Simulation summary

- monoclinic aluminum tantalum oxide AlTaO4 (space group C2/m): r2SCAN meta-GGA ρ_calc 6.41 g/cm^3, E_hull (compound itself excluded from the hull) 7 meV atom⁻¹, atomisation energy per atom 7.02 eV/atom; vs expt.: AlTaO4 (alumotantite, Pbcn): density 7.47 g/cm³
- hexagonal yttrium zinc gallium oxide Y2ZnGa2O7 (space group P63mc): r2SCAN meta-GGA ρ_calc 5.55 g/cm^3, E_hull (compound itself excluded from the hull) 58 meV atom⁻¹, atomisation energy per atom 5.68 eV/atom
- trigonal indium niobium oxide In3NbO6 (space group P312): r2SCAN meta-GGA ρ_calc 5.13 g/cm^3, atomisation energy per atom 5.08 eV/atom
- rhombohedral cesium gold antimonide Cs3Au3Sb2 (space group R-3m): r2SCAN+rVV10 ρ_calc 7.13 g/cm^3, E_hull (compound itself excluded from the hull) -38 meV atom⁻¹, atomisation energy per atom 2.97 eV/atom
- PSCl (space group Cc): rev-vdW-DF2 ρ_calc 2.04 g/cm^3
- hexagonal cerium rhodium silicide CeRh6Si4 (space group P-6m2): DFT (PBEsol) ρ_calc 9.16 g/cm^3, DOS at the Fermi level 0.42 per eV per atom
- trigonal MgSr3Ge2O8 (space group P-3m1): r2SCAN meta-GGA ρ_calc 4.91 g/cm^3, atomisation energy per atom 5.37 eV/atom
- 2H-NiBaO3 (space group P63/mmc): r2SCAN+rVV10 ρ_calc 6.24 g/cm^3, atomisation energy per atom 5.16 eV/atom
- tetragonal AlNaSiS4 (space group I-4): r2SCAN meta-GGA ρ_calc 2.16 g/cm^3, atomisation energy per atom 4.16 eV/atom
- K3(BH4)Cl2 (space group I-4m2): r2SCAN+rVV10 ρ_calc 1.76 g/cm^3, E_hull (compound itself excluded from the hull) 6 meV atom⁻¹, atomisation energy per atom 3.29 eV/atom
- orthorhombic zirconium selenide Zr2Se3 (space group Immm): r2SCAN+D4 ρ_calc 6.08 g/cm^3, DOS at the Fermi level 0.452 per eV per atom
- trigonal Sr-Th-Cu-Sn compound SrThCu2Sn2 (space group P-3m1): r2SCAN meta-GGA ρ_calc 7.48 g/cm^3, E_hull (compound itself excluded from the hull) 0 meV atom⁻¹, atomisation energy per atom 4.21 eV/atom, DOS at the Fermi level 0.28 per eV per atom
- tetragonal Li-Ba-In compound LiBaIn3 (space group I-4m2): r2SCAN meta-GGA ρ_calc 5.61 g/cm^3, E_hull (compound itself excluded from the hull) 27 meV atom⁻¹, atomisation energy per atom 2.68 eV/atom, DOS at the Fermi level 0.41 per eV per atom
- Ag2Te3 (space group P21212): r2SCAN+rVV10 ρ_calc 7.08 g/cm^3, E_hull (compound itself excluded from the hull) 24 meV atom⁻¹, atomisation energy per atom 2.80 eV/atom
- MgGa3 (space group Pm-3m): DFT (PBE) ρ_calc 5.17 g/cm^3, E_hull (compound itself excluded from the hull) 13 meV atom⁻¹, atomisation energy per atom 2.43 eV/atom, DOS at the Fermi level 0.33 per eV per atom
- orthorhombic barium aluminum hydride BaAlH5 (space group Pna21): r2SCAN+rVV10 ρ_calc 3.48 g/cm^3, E_hull (compound itself excluded from the hull) -45 meV atom⁻¹, atomisation energy per atom 2.98 eV/atom
- Al15AsO24 (space group R3): r2SCAN meta-GGA ρ_calc 4.11 g/cm^3, E_hull (compound itself excluded from the hull) 74 meV atom⁻¹, atomisation energy per atom 6.23 eV/atom
- rhombohedral sodium cadmium fluoride NaCdF3 (space group R3c): r2SCAN meta-GGA ρ_calc 4.50 g/cm^3, E_hull (compound itself excluded from the hull) 20 meV atom⁻¹, atomisation energy per atom 3.61 eV/atom
- tetragonal Ba-Cu-Al compound BaCu2Al2 (space group I4/mmm): DFT (PBEsol) ρ_calc 5.18 g/cm^3, DOS at the Fermi level 0.59 per eV per atom
- tetragonal Ce2GeO2 (space group I4/mmm): r2SCAN meta-GGA ρ_calc 6.56 g/cm^3, E_hull (compound itself excluded from the hull) 39 meV atom⁻¹, atomisation energy per atom 6.16 eV/atom, DOS at the Fermi level 0.44 per eV per atom
- Li3CaHg2 (space group P6/mmm): DFT (PBEsol) ρ_calc 6.16 g/cm^3, DOS at the Fermi level 0.44 per eV per atom
- Fe2RuIr (space group I4/mmm): r2SCAN meta-GGA ρ_calc 12.74 g/cm^3, E_hull (compound itself excluded from the hull) 42 meV atom⁻¹, atomisation energy per atom 5.78 eV/atom, DOS at the Fermi level 0.47 per eV per atom
- trigonal sodium lithium zinc antimonide NaLi2Zn3Sb3 (space group P3m1): r2SCAN meta-GGA ρ_calc 5.18 g/cm^3, E_hull (compound itself excluded from the hull) 23 meV atom⁻¹, atomisation energy per atom 2.23 eV/atom
- Pt3Al (space group R-3c): r2SCAN meta-GGA ρ_calc 17.26 g/cm^3, atomisation energy per atom 5.88 eV/atom, DOS at the Fermi level 0.59 per eV per atom; vs expt.: Pt3Al (phase not stated): density 17.453 g/cm³ (X-ray)
- tetragonal lithium platinum hydride Li3Pt2H3 (space group I4/mmm): r2SCAN meta-GGA ρ_calc 8.68 g/cm^3, atomisation energy per atom 3.37 eV/atom, DOS at the Fermi level 0.158 per eV per atom
- tetragonal Cu4La3P4O2 (space group I4/mmm): r2SCAN+rVV10 ρ_calc 6.33 g/cm^3, E_hull (compound itself excluded from the hull) -38 meV atom⁻¹, atomisation energy per atom 5.37 eV/atom, DOS at the Fermi level 0.27 per eV per atom
- orthorhombic Ni-Be-Zn compound Ni3Be2Zn (space group Cmmm): r2SCAN meta-GGA ρ_calc 7.36 g/cm^3, E_hull (compound itself excluded from the hull) 76 meV atom⁻¹, atomisation energy per atom 4.16 eV/atom, DOS at the Fermi level 0.48 per eV per atom
- LuIrGe (space group Pnma): r2SCAN+rVV10 ρ_calc 13.85 g/cm^3, E_hull (compound itself excluded from the hull) -47 meV atom⁻¹, atomisation energy per atom 6.44 eV/atom, DOS at the Fermi level 0.27 per eV per atom
- rhombohedral LaCaN2H (space group R3m): DFT (PBEsol) ρ_calc 4.97 g/cm^3
- trigonal Ca7Ba2B18S36 (space group P-3): r2SCAN meta-GGA ρ_calc 2.33 g/cm^3, E_hull (compound itself excluded from the hull) 28 meV atom⁻¹, atomisation energy per atom 4.81 eV/atom
- cubic molybdenum ruthenium germanide MoRuGe (space group F-43m): vdW-DF-cx ρ_calc 9.03 g/cm^3, E_hull (compound itself excluded from the hull) 154 meV atom⁻¹
- orthorhombic tantalum nickel phosphide TaNiP2 (space group Pnma): r2SCAN meta-GGA ρ_calc 8.95 g/cm^3, E_hull (compound itself excluded from the hull) 288 meV atom⁻¹, atomisation energy per atom 5.31 eV/atom, DOS at the Fermi level 0.41 per eV per atom